Simulation summary

HSE06 + spin-orbit coupling gives negative charge carriers (e⁻) in ZrBeSi (space group P63/mmc) a S (900 K, doping 1e+18 cm⁻³) of -17 uV/K, a S (900 K, doping 1e+19 cm⁻³) of -18 uV/K, a S (900 K, doping 1e+20 cm⁻³) of -23 uV/K and a S (900 K, doping 1e+21 cm⁻³) of -56 uV/K.
r²SCAN + spin-orbit coupling gives holes in BaZnAsF (space group P4/nmm) (remark: The undoped crystal's own electrons and holes change the coefficient by 10 μV/K or more up to 10¹⁸ per cm³ at 600 K and up to 10¹⁹ at 900 K, and the second set's often at heavier doping and lower temperature too. Those values, of which some even have their sign reversed, hang on the gap, and on giving electrons and holes the same relaxation time. r2SCAN usually makes a gap too narrow. HSE06 gives these bands a gap of 0.91 eV) a maximum S²σ/τ at 300 K of 9.3 ×10¹⁰ W/(m K² s), a maximum S²σ/τ at 600 K of 27 ×10¹⁰ W/(m K² s) and a maximum S²σ/τ at 900 K of 44 ×10¹⁰ W/(m K² s).
r²SCAN+U predicts that CaNiP2O7 (space group P-1) (at 300 K) has a phononic part of the thermal conductivity of 2.2 W m-1 K-1, a lattice thermal conductivity without isotope scattering of 2.2 W m-1 K-1, a lattice thermal conductivity including grain-boundary scattering (100 nm grains) of 2.0 W m-1 K-1, a thermal diffusivity due to phonons of 0.91 mm²/s, a volumetric heat capacity at constant volume of 2.42 MJ/(m³ K) and a heat-capacity-weighted mean anharmonic linewidth relative to frequency (%) of 3.2.
r²SCAN+U+rVV10 gives Mn5O9F (space group P1) (calculated at 300 K) a cubic anharmonic force as a percentage of the harmonic force at classical thermal displacements of 13, a percentage contribution of four-phonon processes to the scattering of heat-carrying phonons of 4 and a coherence contribution to lattice thermal conductivity in percent of 1.
r²SCAN+U predicts that FeNbO4 (space group C2/m) (at 600 K) has an intragrain lattice thermal conductivity along a for a grain size of 100 nm of 2.9 W m-1 K-1, a single-grain lattice thermal conductivity κl (b axis, 100 nm grain) of 4.6 W m-1 K-1 and a c-axis κph within one 100 nm crystallite of 2.9 W m-1 K-1.
DFT-r2SCAN gives BiSc3Te2 (space group I4/mmm) a phonon energy at 50% accumulation of the 77 K electrical resistivity of 10 meV.
r²SCAN + spin-orbit coupling gives negative charge carriers (e⁻) in zinc silicate phase III a maximum S²σ/τ at 300 K of 2.5 ×10¹⁰ W/(m K² s), a maximum S²σ/τ at 600 K of 7.0 ×10¹⁰ W/(m K² s) and a maximum S²σ/τ at 900 K of 13 ×10¹⁰ W/(m K² s).
DFT-r2SCAN gives Mg2Ta2O7 (space group P-1) (at 300 K) an intragrain lattice thermal conductivity along a for a grain size of 100 nm of 3.0 W m-1 K-1, a single-grain lattice thermal conductivity κl (b axis, 100 nm grain) of 3.3 W m-1 K-1 and a c-axis κph within one 100 nm crystallite of 3.1 W m-1 K-1.
r²SCAN+rVV10 and r²SCAN predicts that Mg2Cd3Se5 (space group I-4m2) has a strongest infrared line wavenumber of 280 cm-1, an intensity of the strongest infrared line of 726 km/mol, a total integrated IR intensity of 2059 km/mol and a frequency of the highest polar LO mode of 320 cm-1.
r²SCAN+rVV10 predicts that Ba2Ca2Sb2O (space group I4/mmm) (remark: without LO-TO splitting) has a highest Γ-point phonon frequency of 295 cm-1.
DFT-r2SCAN predicts that La3FeAlS7 (space group P63) has an average self-force constant of La of 111 N/m, an average self-force constant of Fe of 65 N/m, an average self-force constant of Al of 217 N/m and an average self-force constant of S of 110 N/m.
DFT-r2SCAN gives lithium yttrium polyphosphate (LiYP4O12) (space group C2/c) a 1D u_rms(Li) at 0 K of 0.083 Å, a 1D u_rms(Y) at 0 K of 0.037 Å, a 1D u_rms(P) at 0 K of 0.041 Å and a 1D u_rms(O) at 0 K of 0.059 Å.
r²SCAN+U and HSE06 predicts that ZnFeSnF6 (space group C2) (remark: signs depend on the cell's orientation) has a piezo coefficient d14 of -12.2 pC/N, a piezo coefficient d16 of 16.6 pC/N, a piezo coefficient d21 of 0.0 pC/N, a piezo coefficient d22 of 17.6 pC/N, a piezo coefficient d23 of -3.4 pC/N and a piezo coefficient d25 of 3.8 pC/N.
DFT-r2SCAN predicts that LaRh2Ge2 (space group I4/mmm) has a free-carrier plasma frequency of 4.0 eV, an rms Fermi velocity of 0.52 ×10⁶ m/s, a N_↑(EF) + N_↓(EF) of 0.43 per eV per atom, a total e–ph coupling constant of 0.30, a transport EPC parameter of 0.31 and a phonon energy ħω where cumulative λtr(ω) reaches λtr/2 of 14 meV.
r²SCAN+rVV10 predicts that K2CuAs (space group Cmcm) (calculated at 300 K) has a phononic part of the thermal conductivity of 1.4 W m-1 K-1, a lattice thermal conductivity without isotope scattering of 1.4 W m-1 K-1, a lattice thermal conductivity including grain-boundary scattering (100 nm grains) of 1.2 W m-1 K-1, a thermal diffusivity due to phonons of 0.95 mm²/s, a volumetric heat capacity at constant volume of 1.48 MJ/(m³ K) and a heat-capacity-weighted mean anharmonic linewidth relative to frequency (%) of 4.4.
DFT-r2SCAN predicts that calcium zirconate (CaZrO3) (space group R3c) (calculated at 300 K) has an intragrain lattice thermal conductivity along a for a grain size of 100 nm of 5.7 W m-1 K-1, a single-grain lattice thermal conductivity κl (b axis, 100 nm grain) of 5.7 W m-1 K-1 and a c-axis κph within one 100 nm crystallite of 5.4 W m-1 K-1.
DFT-r2SCAN predicts that CuInMo2O8 (space group C2/c) has an rms displacement of Mo along the a axis at 298 K of 0.073 Å, a root-mean-square displacement of molybdenum atoms along b at 298 K of 0.068 Å, a square root of the c-axis mean-square displacement (MSD) of Mo at 298 K of 0.060 Å, an rms displacement of O along the a axis at 298 K of 0.085 Å, a root-mean-square displacement of oxygen atoms along b at 298 K of 0.088 Å and a square root of the c-axis mean-square displacement (MSD) of O at 298 K of 0.083 Å.
r²SCAN + spin-orbit coupling gives negative charge carriers (e⁻) in Fe2TiSi (space group Fm-3m) (remark: The undoped crystal's own electrons and holes change the coefficient by 10 μV/K or more up to 10¹⁸ per cm³ at 600 K and up to 10²⁰ at 900 K, and the second set's often at heavier doping and lower temperature too. Those values, of which some even have their sign reversed, hang on the gap, and on giving electrons and holes the same relaxation time) a S (900 K, doping 1e+18 cm⁻³) of 185 uV/K, a S (900 K, doping 1e+19 cm⁻³) of -159 uV/K, a S (900 K, doping 1e+20 cm⁻³) of -468 uV/K and a S (900 K, doping 1e+21 cm⁻³) of -284 uV/K.
r²SCAN + spin-orbit coupling predicts that mobile holes (h⁺) in ZnTa2N4 (space group Fd-3m) (remark: The undoped crystal's own electrons and holes change the coefficient by 10 μV/K or more up to 10¹⁸ per cm³ at 600 K and up to 10¹⁹ at 900 K, and the second set's often at heavier doping and lower temperature too. Those values, of which some even have their sign reversed, hang on the gap, and on giving electrons and holes the same relaxation time. r2SCAN usually makes a gap too narrow. HSE06 gives these bands a gap of 1.10 eV) has a maximum S²σ/τ at 300 K of 15 ×10¹⁰ W/(m K² s), a maximum S²σ/τ at 600 K of 49 ×10¹⁰ W/(m K² s) and a maximum S²σ/τ at 900 K of 82 ×10¹⁰ W/(m K² s).
r²SCAN + spin-orbit coupling gives mobile holes (h⁺) in Ti3SnO8 (space group P2) a S (300 K, doping 1e+18 cm⁻³) of 677 uV/K, a S (300 K, doping 1e+19 cm⁻³) of 480 uV/K, a S (300 K, doping 1e+20 cm⁻³) of 293 uV/K and a S (300 K, doping 1e+21 cm⁻³) of 155 uV/K.
DFT-r2SCAN predicts that CsCl-type MgRh (space group Pm-3m) has a total e–ph coupling constant of 0.19, a Σλ_ν/λ for the three lowest phonon branches (ν = 1–3) of 88 %, a superconducting critical temperature Tc of 0.00 K, an anisotropic Tc of 0.00 K, a γ (with electron-phonon mass enhancement) of 2.5 mJ/(K² mol of formula units) and a N_↑(EF) + N_↓(EF) of 0.45 per eV per atom.
DFT-r2SCAN predicts that V2GaC (space group P63/mmc) has a square root of the c-axis mean-square displacement (MSD) of V at 298 K of 0.053 Å, a square root of the mean-square displacement (MSD) of V along an axis normal to c at 298 K of 0.054 Å, a square root of the c-axis mean-square displacement (MSD) of Ga at 298 K of 0.058 Å, a square root of the mean-square displacement (MSD) of Ga along an axis normal to c at 298 K of 0.085 Å, a square root of the c-axis mean-square displacement (MSD) of C at 298 K of 0.065 Å and a square root of the mean-square displacement (MSD) of C along an axis normal to c at 298 K of 0.058 Å.
DFT-r2SCAN gives LaAl4 (space group I4/mmm) an electrical resistivity along the a axis at 300 K of 26 μΩ cm and a ρ (I ∥ c) at 300 K of 20 μΩ cm.
DFT-r2SCAN gives ZrGa2 (space group Cmmm) a resistivity ρ at 300 K of 21.0 μΩ cm.
DFT-r2SCAN predicts that CaZrSi2O7 (space group C2) (at 300 K) has a phononic part of the thermal conductivity of 3.3 W m-1 K-1, a lattice thermal conductivity without isotope scattering of 3.3 W m-1 K-1, a lattice thermal conductivity including grain-boundary scattering (100 nm grains) of 2.7 W m-1 K-1, a thermal diffusivity due to phonons of 1.5 mm²/s, a volumetric heat capacity at constant volume of 2.25 MJ/(m³ K) and a heat-capacity-weighted mean anharmonic linewidth relative to frequency (%) of 3.2.
DFT-r2SCAN gives Tb3GaO6 (space group Cmc21) a C44 of 61.2 GPa, a C55 of 53.2 GPa and a C66 of 52.3 GPa.
r²SCAN+rVV10 gives CsFe2S3 (space group Cmcm) a calculated minimum direct energy gap of 1.41 eV.
DFT-r2SCAN predicts that PdGeF6 (space group P-31c) has a frequency of the highest phonon mode of 669 cm-1, a mean vibrational frequency of 311 cm-1, a θD (from mean phonon frequency) of 597 K, a largest phonon band gap of 61 cm-1, a ZPVE of 57.9 meV per atom and a cv at 298 K of 0.551 J/(g K).
DFT-r2SCAN predicts that Ca2TeO5 (space group C2/c) has an electron Fröhlich parameter αe of 2.17, a conduction-band polaron binding energy of 149 meV, an electron polaron effective mass of 0.86 m0, a Fröhlich coupling constant α for holes of 4.13, an E_bind of the hole polaron of 295 meV and an average LO phonon energy of 67 meV.
DFT-r2SCAN predicts that Sc3Co2Si3 (space group Cmcm) has a s11(0 K) of 5.02 1/TPa, a s22(0 K) of 5.79 1/TPa, a s33(0 K) of 4.68 1/TPa, a s12(0 K) of -1.86 1/TPa, a s13(0 K) of -0.52 1/TPa and a s23(0 K) of -1.28 1/TPa.
DFT-r2SCAN predicts that half-Heusler TaRuSb (calculated at 600 K) has a phononic part of the thermal conductivity of 11 W m-1 K-1, a lattice thermal conductivity without isotope scattering of 11 W m-1 K-1, a lattice thermal conductivity including grain-boundary scattering (100 nm grains) of 7.2 W m-1 K-1, a thermal diffusivity due to phonons of 5.2 mm²/s, a volumetric heat capacity at constant volume of 2.10 MJ/(m³ K) and a heat-capacity-weighted mean anharmonic linewidth relative to frequency (%) of 1.1.
DFT-r2SCAN gives anhydrite II (calcium sulfate) a hole effective mass in the Fröhlich model of 4.8 m0 and a Fröhlich effective mass for electrons of 0.53 m0.